Simulation summary

Q: What does r²SCAN with HSE06 band edges give for an Al self-interstitial (Alᵢ) in delafossite copper aluminum oxide (space group R3̄m) (remark: further charges may be stable)?
A: The ZPL position for electron capture by a center of charge +2 is 1.79 eV, the relaxation energy E_rel (electron capture, initial charge +2) is 0.35 eV, the avg. phonon energy (e⁻ capture at q = +2) is 66 meV, the lower bound on the Huang–Rhys factor S for electron capture in charge state +2 is 5.2, the classical activation energy for non-radiative electron capture by a centre of charge +2 is 1.50 eV and the PL band maximum ħω_max for radiative capture of a CBM electron in charge state +2 is 1.44 eV.

Task: estimate the r2SCAN result for the (100) surface of scandium aluminum oxide (Sc₆Al₂O) (space group Fm3̄m) (Sc₄O-terminated, with Sc₂Al₂ beneath).
Answer: work function φ 3.51 eV